| formula | method | ETS for CH4 dissociation (relaxed and evaluated with an ML potential) [eV] | MLIP molecular adsorption energy of CH4 (MLIP-relaxed structures) [eV] | CH4 dissociation final-state energy EFS (adjacent fragments, ML potential energies and geometries) [eV] |
|---|---|---|---|---|
| Heusler Co2MnGe(110) | PET-MAD | 0.16 | -0.24 | -0.83 |